Simulation summary

## amorphous InGaZnO4 (cooled at 3 K/ps), O atom (bonded to 2 Ga and 2 Zn; 2.86 Å from the defect) at an O vacancy (charge 0; the missing O was bonded to 2 Ga and 1 Zn; nearest metals Zn at 1.4 Å, Ga at 1.6 Å, Ga at 2.6 Å, Ga at 3.2 Å and Zn at 3.5 Å)
DFT (r2SCAN) results
remark: such values missed their lab check; a learned potential made the glass
¹⁷O C_Q: 3.87 MHz
asymmetry η_Q of the quadrupole coupling tensor: 0.56

## gas-phase dissociative ionization e⁻ + BMe2I → BMeI + CH3⁺ + 2 e⁻
r²SCAN-D4//ωB97X-D3(BJ) results
remark: not checked against measurements
0 K thermochemical threshold energy: 14.24 eV

## O vacancy near the interface of monoclinic HfO2 with its (001) face on amorphous SiO2, 1.9 Å into the amorphous SiO2 from interface 2, at a site bonded to 2 Si
DFT (r2SCAN) results
remark: one site in one model; a nearby site is lower; a lower state of another sort isn't counted; the same calculation in HSE06 missed its lab check
(+2/0) charge transition level above the VBM of monoclinic HfO2: 1.71 eV

## wurtzite CoO(0001) with 5.7 bridging OH per nm² (a model of native cobalt oxide), reaction C5H7O2* + H* → Hacac at a full inhibitor layer of acetylacetone (enol) (bound by Hacac + OH* → C5H7O2* + H2O; 2.8 per nm²), 1.40 nm² cell
r²SCAN+rVV10 results
Bader charge on the reacting H atom in the transition state: 0.61 e

## MoO2F adsorbed on Mo(110)
rev-vdW-DF2 results
shortest Mo-Mo bond length at the adsorbate/surface interface: 2.49 Å
nearest-neighbour O_ads–Mo_surf distance: 2.12 Å
intra-adsorbate Mo–F bond length: 1.90 Å
intra-adsorbate Mo–O bond length: 2.15 Å

## orthorhombic disilicon dinitride oxide (#36), F incorporated on the O sublattice
DD-RSH-CAM results
remark: the carriers may be the host's own; a further charge may be stable; this method missed its lab check
maximum stable charge state: 1 e
lower end of the stable charge-state range: -1 e

## alpha-cristobalite SiO2 (101) surface, single silanol coverage 4.9 /nm², reaction O-Zr(C5H5)(NMe2)2* + H2O + H2O → O-Zr(C5H5)(NMe2)(OH)* + HNMe2 + H2O (co-reactant's ligand exchange; following O-H* + ZrCp(NMe2)3 → O-Zr(C5H5)(NMe2)2* + HNMe2; the grafted Zr is bonded to one O of the surface), 1.63 nm² cell
r²SCAN+rVV10 results
TS distance between the H and O atoms that become bonded: 1.47 Å
TS distance between the H and N atoms that become bonded: 1.41 Å
TS distance between the Zr and O atoms that become bonded: 2.30 Å
R(O-H) in the transition-state geometry, shorter of the two bonds broken: 1.04 Å
transition-state interatomic distance of the O–H bond broken in the reaction, larger of two values: 1.12 Å
d(Zr–N) at the TS (bond cleaved): 2.19 Å

## gas-phase abstraction Hf(N(CH3)2)4 + H → Hf(CH3NCH2)(N(CH3)2)3 + H2
transition-state theory with Eckart tunneling on PBE0-D3(BJ)//ωB97X-D3(BJ) results
remark: not checked against measurements
common logarithm of the high-pressure limiting rate coefficient in cm³ molecule⁻¹ s⁻¹ at 100 °C: -10.2
common logarithm of the high-pressure limiting rate coefficient in cm³ molecule⁻¹ s⁻¹ at 200 °C: -10.2
common logarithm of the high-pressure limiting rate coefficient in cm³ molecule⁻¹ s⁻¹ at 300 °C: -10.1
common logarithm of the high-pressure limiting rate coefficient in cm³ molecule⁻¹ s⁻¹ at 400 °C: -10.1

## cristobalite-like germanium(IV) selenide (#122), S incorporated on the Se sublattice
hybrid DFT (HSE06) results
remark: this charge state isn't settled
closest sulfur–germanium distance, charge state 0: 2.24 Å
sulfur displacement from the lattice site in the 0 charge state: 0.13 Å
closest sulfur–germanium distance, charge state -2: 2.23 Å
sulfur displacement from the lattice site in the -2 charge state: 0.20 Å

## clean (10-10) surface of ruthenium, MoO2Cl2 adsorbed, 0.92 nm² cell
r²SCAN+rVV10 results
remark: r2SCAN+rVV10's magnetism here may be an artefact
supercell dipole moment change due to adsorption, positive when the positive end points to the vacuum: -0.06 e Å
ΔΦ: 0.12 eV
zero-point energy (ZPE) contribution to the adsorption energy: -0.02 eV
adsorption entropy ΔS_ads at 250 °C and 1 bar, harmonic approximation: -191 J/(mol K)

## α-aluminium oxide (#167), C incorporated on the Al sublattice, charge 0, C3 symmetry, atom: the defect's C, with 3 O as neighbours
DFT (r2SCAN) results
largest principal self-force constant with all other atoms frozen: 38.5 eV/Å²
on-site IFC (intermediate axis, other atoms fixed): 38.3 eV/Å²
smallest eigenvalue of the on-site force-constant matrix with all other atoms held fixed: 14.9 eV/Å²

## loss of one I atom from adsorbed AlH2I to the Al/Ir-terminated IrAl(110) surface, leaving AlH2* and I*
rev-vdW-DF2 results
remark: the barrier may be far too high, as the path may not begin at the reactant's lowest pose; the saddle is mainly another motion than the bond's breaking
d(Al–I) at the transition state for the bond being cleaved: 2.53 Å
TS imaginary mode frequency with a frozen slab (absolute value): 34 cm^-1
net Bader charge of the adsorbate at the transition state: 0.44 e
zero-point energy correction to the forward activation energy: -0.01 eV

## zinc telluride, Ta incorporated on the Zn sublattice
DD-RSH-CAM results
ZPL energy for hole capture by the 0 charge state: 1.82 eV
Franck-Condon shift d_FC for capture of a hole by a center of charge 0: 0.26 eV
avg. phonon energy (h⁺ capture at q = 0): 16 meV
lower-bound estimate of the Huang–Rhys parameter S for hole trapping in charge state 0: 16.3
classical activation energy for non-radiative capture of a hole by the defect with charge 0: 2.36 eV
emission maximum assuming radiative hole capture by a center of charge 0: 1.56 eV

## isolated neutral Mn–In atom pair, lowest electronic state found, relative to the separate atoms
scalar-relativistic ωB97M-V results
remark: not checked against measurements
interaction energy at a separation of 2.2 Å: 1.016 eV
interaction energy at a separation of 2.4 Å: 0.157 eV
interaction energy at a separation of 2.6 Å: -0.213 eV

## amorphous TaN with one Ta atom replaced by Rh, mean over sites
RPBE on r²SCAN geometries results
remark: not checked against measurements; a learned potential made the glass; only 2 sites gave a value; sites were chosen for an easy hop of the host's atom
binding energy of the solute–V_Ta pair at neighbouring sites (positive = bound): -0.56 eV
difference in vacancy-mediated diffusion activation energy from Ta self-diffusion, taken as barrier difference less vacancy binding energy: -0.69 eV

## rutile-type TiO2, (100) film strained 25% of the way to the lattice of SnO2, space group Pnn2, the ideal rutile cell's axes
DFT (LDA) results
remark: the same calculation in r2SCAN+rVV10 missed its lab check; functionals disagree on how polar it is; the cell is polar, so this may be a frozen ferroelectric's response; r2SCAN+rVV10 missed a lab check of how strain shifts anatase's soft mode; undoped rutile TiO2 comes out much too soft
frequency of the soft mode polarized along a: 122 cm^-1
wavenumber of the soft transverse optical phonon polarised along b: 99 cm^-1
soft-mode frequency (E ∥ c): 76 cm^-1
relative weight of the soft mode in the phonon part of the permittivity (E ∥ a): 0.98
fractional soft-mode contribution to ε_ion along b: 0.99
soft-mode fraction of the ionic dielectric tensor component ε_ion,cc: 1

## hydroxylated monoclinic HfO2(-111) with 2.3 terminal and 2.3 bridging OH/nm², reaction O-H* + Hf(OiPr)4 → O-Hf(OiPr)3* + iPrOH (first ligand exchange), 1.31 nm² cell
HSE06-D3(BJ)//r²SCAN+rVV10 results
remark: r2SCAN+rVV10 missed its lab check on barriers
surface reaction barrier from the adsorbed reactant, E_act: 0.64 eV
transition-state energy relative to the separated reactants: -3.55 eV
reverse reaction barrier relative to the adsorbed product state: 0.06 eV
max(E_j − E_i) over all states i and later states j of the reaction path, including the desorbed state: 0.84 eV

## free-standing (001) slab of tetragonal (P42/nmc) ZrO2 with 8 cation layers, indexed on a 3.6 × 3.6 × 5.2 Å cell, with 2 H2O taken up on each face per 26 Å² cell
LDA on r²SCAN+rVV10 geometries results
remark: not checked against measurements; it may have no barrier to the lower form; sensitive to the arrangement of H; only metastable
abs(E_vac(top face) − E_vac(bottom face)): 0.01 eV

## CoSi (P213), Co vacancy
r²SCAN + dilute-defect thermodynamics results
remark: this method missed its lab check on diffusion in compounds
Arrhenius formation energy at 300 °C at exact stoichiometry: 1.10 eV
E_f^eff (300 °C, 0.2 at.% excess Co): 1.65 eV
E_f^eff (300 °C, 0.2 at.% excess Si): 0.00 eV

## pristine TiN(100), methanethiol adsorbed, 1.16 nm² cell, gas at 10 Pa
transition-state theory on optB88-vdW//r²SCAN+rVV10 results
remark: not checked against measurements
base-10 logarithm of the equilibrium fractional coverage of the intact adsorbate at 250 °C, without reactions: -5.0

## polar orthorhombic (Pca21) Hf0.5Zr0.5O2, clamped to the polar phase's (111) plane at -2% biaxial strain, in its own lowest orientation, one quasi-random Hf16Zr16O64 cell
r²SCAN+rVV10 results
effective coordination number of Hf: 6.8
average first-shell bond length of Hf: 2.119 Å
effective coordination number of Zr: 6.8
average first-shell bond length of Zr: 2.131 Å
effective coordination number of O: 3.4
average first-shell bond length of O: 2.123 Å

## reaction Cu(acac)2* → Cu(acac)* + acac* on Al-terminated θ-CuAl2(001) precovered with 1.1 acac per nm², 1.83 nm² cell, acac: acetylacetonate
harmonic transition-state theory on r²SCAN+rVV10//rev-vdW-DF2 results
remark: the same calculation in rev-vdW-DF2 missed its lab check on clean surfaces' barriers; it may split as it lands; the barrier may be far too high, as the path may not begin at the reactant's lowest pose; the surface itself rearranges; may be too fast, as any rise to the separated fragments isn't counted
log10 k_fwd (s⁻¹) at 200 °C: -2.2
log10 k_fwd (s⁻¹) at 300 °C: 0.4
log10 k_fwd (s⁻¹) at 400 °C: 2.3

## gaseous FeBr2, name: iron dibromide
binary-encounter-Bethe (BEB) theory on Hartree-Fock orbitals with an ωB97M-V threshold results
remark: not checked against measurements; Hartree-Fock's electronic state may differ from DFT's
peak total electron-impact ionisation cross-section: 11.0 Å²
electron energy at the peak of the ionisation cross section: 64 eV

## Cl2 adsorbed on bare C54-TiSi2(001), coverage 0.64 per nm², reacted: split into 2 × Cl (on Ti), 1 Cl-Cl bond opened
RPBE results
remark: the thin slab distorts; the surface is metastable, as it has a lower form
shortest interfacial Cl-Ti bond, adsorbate Cl to substrate Ti: 2.29 Å

## gaseous GeMe3, name: trimethylgermanium
binary-encounter-Bethe (BEB) theory on Hartree-Fock orbitals with an ωB97M-V threshold results
remark: not checked against measurements
total ionisation cross section σ_ion for 8 eV electrons: 0.155 Å²
total ionisation cross section σ_ion for 10 eV electrons: 0.560 Å²
total ionisation cross section σ_ion for 12 eV electrons: 1.09 Å²
total ionisation cross section σ_ion for 15 eV electrons: 2.20 Å²
total ionisation cross section σ_ion for 20 eV electrons: 5.22 Å²
total ionisation cross section σ_ion for 30 eV electrons: 9.28 Å²

## a-HfO2 on a-InGaZn4O7, O atom (bonded to 3 Zn at 1.92 to 2.22 Å and 1 Hf at 2.17 Å; 3.3 Å from the defect's centre; 1.2 Å into the amorphous InGaZn4O7 from the interface) at an O vacancy with added 2 H (charge +2; 0.1 Å into the amorphous InGaZn4O7 from the interface) in a stack
HSE06 ΔSCF results
remark: atoms' shifts narrowly missed their lab check; one small model of the interface; includes a wider rearrangement of the stack
O 1s core-level shift relative to the same atom in the defect-free structure: 0.37 eV

## an isolated pair of neutral Li and F atoms, lowest electronic state found, relative to the separate atoms
scalar-relativistic LDA results
remark: not checked against measurements
interaction energy at a separation of 1.2 Å: -4.821 eV

## substitutional Si on an Hf site near the amorphous HfO2/amorphous InGaZnO4 interface, 2.5 Å into the amorphous HfO2 from interface 2, at a site bonded to 6 O
hybrid DFT (HSE06) results
remark: one site in one model; includes a wider rearrangement of the stack; this method missed its lab check
thermodynamic charge-state transition energy (+2/0) measured from the valence band top of amorphous InGaZnO4: 1.45 eV
E_CBM(a-InGaZnO4) − ε(+2/0): 1.17 eV
thermodynamic charge-state transition energy (+2/0) measured from the valence band top of amorphous HfO2: 0.99 eV
E_CBM(a-HfO2) − ε(+2/0): 4.57 eV

## N_O-H complex near the amorphous Al2O3/bixbyite In2O3(001) interface, 0.1 Å into the bixbyite In2O3 from interface 1
hybrid DFT (HSE06) results
remark: one site in one model; the passivant doesn't stay bonded at the defect; this method missed its lab check
Fermi contact coupling of 17O at the atom carrying the most spin, charge state +3: -53.0 MHz

## amorphous indium gallium zinc oxide with an atomic ratio of In:Ga:Zn = 1:3:2, O atom (bonded to 1 Ga and 3 Zn; 3.93 Å from the defect) at interstitial H (charge -1; as H on metal; nearest metals Ga at 1.5 Å, Zn at 2.6 Å, Ga at 3.0 Å, Ga at 3.0 Å and Ga at 3.1 Å)
DFT (r2SCAN) results
remark: such values missed their lab check; a learned potential made the glass; usually not the lowest form at this charge
¹⁷O C_Q: 2.62 MHz
asymmetry η_Q of the quadrupole coupling tensor: 0.28

## TS1 structure for attack of H2SO4 on In(OH)2(H2O)-OIn(OH)2(H2O) (a molecular model of In2O3) leading to In–O cleavage in water, 3 further explicit waters, etchant at 1 mol/L, its parts already together, a path on which the metal first binds the new group; at this point: In-O forms
B3LYP-D4/C-PCM results
In-O bond distance (bond to the leaving group): 2.141 Å
imaginary frequency magnitude: 66 cm^-1
length of the partially formed In-O bond: 3.120 Å
angle between the forming bond and the leaving-group bond: 78 degrees

## anion dissociation (ReO2Br⁻ → ReOBr⁻ + O, gas phase)
ωB97M-V//ωB97X-D3(BJ) results
remark: not checked against measurements
fragmentation energy at 0 K: 7.04 eV